According to rev-vdW-DF2//r2SCAN+rVV10, the reaction F(g) → F(surface) on diamond(100)(2×1) + 19.8 F/nm², adsorbed on the bare symmetric-dimer surface (1.01 nm² cell) (remark: r2SCAN+rVV10 missed its lab check on metals; a rebuilt layer, which a real surface needn't reach; r2SCAN+rVV10's magnetism here may be an artefact; this coverage is unstable against its neighbours, or a lower structure was missed) has a mean energy change of the reaction on going from zero to this coverage of -4.12 eV.

According to rev-vdW-DF2//r2SCAN+rVV10, the reaction 1/2 F2(g) → F(surface) on bare Al(100) following fluorine adsorption, 25.1 × 10¹⁴ cm⁻² F added (1.27 nm² cell) (remark: r2SCAN+rVV10 missed its lab check; a rebuilt layer, which a real surface needn't reach) has a mean energy change of the reaction on going from zero to this coverage of -4.73 eV and an average reaction energy from 18.9 per nm² to this coverage of -5.04 eV.

According to HSE06//r2SCAN+rVV10, the reaction H(g) → H(surface) on initially bare Si(100), with buckled dimers (p(2×2)), after adsorbing 8.5 H per nm² (1.18 nm² cell) (remark: r2SCAN+rVV10 missed its lab check on metals; a rebuilt layer, which a real surface needn't reach) has a mean energy change of the reaction on going from zero to this coverage of -3.15 eV.

According to HSE06//r2SCAN+rVV10, the reaction NH2(surface) + 1/2 F2(g) → F(surface) + 1/2 N2(g) + H2(g) on NH2/NH-terminated a-Si3N4 after NH2 → F exchange at 2.6 sites/nm² (rearranged structure) (1.16 nm² cell) (remark: not checked against measurements; its edge-sharing tetrahedra may be unusually reactive; one patch of a glass that a learned potential made) has a mean energy change of the reaction on going from zero to this coverage of -2.80 eV.

According to r2SCAN+rVV10, the reaction O(surface) + Cl2(g) → 2 Cl(surface) + 1/2 O2(g) on chlorine-modified α-quartz SiO2(0001), obtained from the bare siloxane-terminated surface by replacing 3.5 O/nm² with 2 Cl apiece (1.44 nm² cell) (remark: not checked against measurements; a rebuilt layer, which a real surface needn't reach) has a mean energy change of the reaction on going from zero to this coverage of 0.66 eV.

At the HSE06//r2SCAN+rVV10 level, the reaction HCl(g) → HCl(surface, split or whole) on hydroxylated α-Al2O3(0001) with 15.3 bridging OH/nm², after adsorption of 5.8 HCl/nm² (1.37 nm² cell) (remark: not checked against measurements) shows a mean energy change of the reaction on going from zero to this coverage of -0.44 eV and an average reaction energy from 4.4 per nm² to this coverage of -0.34 eV.

At the r2SCAN+rVV10 level, the reaction H2S(g) → S(surface) + H2(g) on bare Ni(100) following sulfur adsorption, 12.5 × 10¹⁴ cm⁻² S added (0.96 nm² cell) (remark: this method missed its lab check; a rebuilt layer, which a real surface needn't reach; this coverage is unstable against its neighbours, or a lower structure was missed) shows a mean energy change of the reaction on going from zero to this coverage of -1.72 eV.

At the RPBE//r2SCAN+rVV10 level, the reaction OH(surface) + HBr(g) → Br(surface) + H2O(g) on hydroxylated monoclinic HfO2 (001) slab, 7.6 bridging OH per nm², 1.9 OH per nm² replaced by Br (1.05 nm² cell) (remark: not checked against measurements) shows a mean energy change of the reaction on going from zero to this coverage of -0.08 eV and an average reaction energy from 0.9 per nm² to this coverage of 0.07 eV.

According to rev-vdW-DF2//r2SCAN+rVV10, the reaction OH(surface) + HCl(g) → Cl(surface) + H2O(g) on structurally rearranged OH-functionalized amorphous InGaZnO4 surface following OH-to-Cl ligand exchange at 1.7 nm⁻² (1.16 nm² cell) (remark: not checked against measurements; one patch of a glass that a learned potential made) has a mean energy change of the reaction on going from zero to this coverage of -0.79 eV and an average reaction energy from 0.9 per nm² to this coverage of -0.65 eV.

According to HSE06//r2SCAN+rVV10, the reaction HF(g) → HF(surface, split or whole) on initially bare AlN(10-10), after adsorbing 6.5 HF per nm² (0.93 nm² cell) (remark: not checked against measurements) has a mean energy change of the reaction on going from zero to this coverage of -3.44 eV and an average reaction energy from 4.3 per nm² to this coverage of -3.17 eV.

According to RPBE//r2SCAN+rVV10, the reaction HF(g) → F(surface) + 1/2 H2(g) on bare Mo(110) following fluorine adsorption, 1.2 × 10¹⁴ cm⁻² F added (0.84 nm² cell) (remark: r2SCAN+rVV10 missed its lab check) has a mean energy change of the reaction on going from zero to this coverage of -0.93 eV.

At the r2SCAN+rVV10 level, the reaction 1/2 Cl2(g) → Cl(surface) on bare Cu(111) following chlorine adsorption, 6.1 × 10¹⁴ cm⁻² Cl added (0.66 nm² cell) (remark: this method missed its lab check) shows a mean energy change of the reaction on going from zero to this coverage of -2.34 eV and an average reaction energy from 4.6 per nm² to this coverage of -2.36 eV.

According to RPBE//r2SCAN+rVV10, the reaction H(g) → H(surface) on bare Pt(111) following hydrogen adsorption, 5.0 × 10¹⁴ cm⁻² H added (0.80 nm² cell) (remark: r2SCAN+rVV10 missed its lab check; r2SCAN+rVV10's magnetism here may be an artefact) has a mean energy change of the reaction on going from zero to this coverage of -2.62 eV.

According to rev-vdW-DF2//r2SCAN+rVV10, the reaction N(g) → N(surface) on initially clean Ge(100)-p(2×2) with buckled dimers after adsorption of 1.6 N atoms per nm² (1.28 nm² cell) (remark: r2SCAN+rVV10 missed its lab check on metals; a rebuilt layer, which a real surface needn't reach) has a mean energy change of the reaction on going from zero to this coverage of -4.92 eV.

According to r2SCAN+rVV10, the reaction F(g) → F(surface) on F-adsorbed InP(110) (θ = 10.9 F/nm², initially adsorbate-free surface) (1.47 nm² cell) (remark: this method missed its lab check on metals; a rebuilt layer, which a real surface needn't reach) has a mean energy change of the reaction on going from zero to this coverage of -4.42 eV.

At the rev-vdW-DF2//r2SCAN+rVV10 level, the reaction OH(surface) + 1/2 Cl2(g) → Cl(surface) + 1/2 O2(g) + 1/2 H2(g) on OH-terminated MgO(111) (initial bridging hydroxyl density 13.1 nm⁻²) with 3.3 OH/nm² exchanged for Cl (0.92 nm² cell) (remark: not checked against measurements) shows a mean energy change of the reaction on going from zero to this coverage of 1.38 eV.

At the r2SCAN+rVV10 level, the reaction 1/2 Br2(g) → Br(surface) on Br-adsorbed RuAl(110) (θ = 1.0 Br/nm², initially adsorbate-free surface) (1.00 nm² cell) (remark: this method missed its lab check; r2SCAN+rVV10's magnetism here may be an artefact) shows a mean energy change of the reaction on going from zero to this coverage of -2.35 eV.

At the rev-vdW-DF2//r2SCAN+rVV10 level, the reaction 1/2 H2(g) → H(surface) on single-layer MoS2 with 1.4 adsorbed H atoms per nm² (1.40 nm² cell) (remark: not checked against measurements) shows a mean energy change of the reaction on going from zero to this coverage of 1.47 eV.

According to HSE06//r2SCAN+rVV10, the reaction O(surface) + 2 HF(g) → 2 F(surface) + H2O(g) on initially bare α-MoO3(010) with 5.4 × 10¹⁴ O atoms/cm² each replaced by 2 F (1.29 nm² cell) (remark: not checked against measurements; a rebuilt layer, which a real surface needn't reach; the slab may be too thin) has a mean energy change of the reaction on going from zero to this coverage of -0.33 eV and an average reaction energy from 3.1 per nm² to this coverage of -0.37 eV.

According to rev-vdW-DF2//r2SCAN+rVV10, the reaction O(surface) + 1/2 S2(g) → S(surface) + 1/2 O2(g) on S-substituted monoclinic ZrO2(-111) (1.5 O/nm² replaced, initially bare surface) (1.33 nm² cell) (remark: not checked against measurements) has a mean energy change of the reaction on going from zero to this coverage of 1.37 eV.

According to HSE06//r2SCAN+rVV10, the reaction F(g) → F(surface) on initially bare Si0.5Ge0.5(100), with buckled dimers (p(2×2)), after adsorbing 16.3 F per nm² (1.23 nm² cell) (remark: r2SCAN+rVV10 missed its lab check on metals; a rebuilt layer, which a real surface needn't reach; one random arrangement of the alloy) has a mean energy change of the reaction on going from zero to this coverage of -5.01 eV.

At the rev-vdW-DF2//r2SCAN+rVV10 level, the reaction N(surface) + O2(g) → 2 O(surface) + 1/2 N2(g) on initially bare TiN(100), after replacing 2.8 N per nm² by 2 O each (0.71 nm² cell) (remark: not checked against measurements; a rebuilt layer, which a real surface needn't reach) shows a mean energy change of the reaction on going from zero to this coverage of -5.38 eV.

According to r2SCAN+rVV10, the reaction Cl(g) → Cl(surface) on initially bare Ir(111), after adsorbing 1.3 Cl per nm² (0.76 nm² cell) (remark: this method missed its lab check) has a mean energy change of the reaction on going from zero to this coverage of -3.38 eV.

At the RPBE//r2SCAN+rVV10 level, the reaction O(surface) + Cl2(g) → 2 Cl(surface) + 1/2 O2(g) on RuO2(110), starting from the clean surface, with 0.9 O per nm² each exchanged for 2 Cl (1.18 nm² cell) (remark: not checked against measurements; its electronic state is in doubt) shows a mean energy change of the reaction on going from zero to this coverage of -1.08 eV.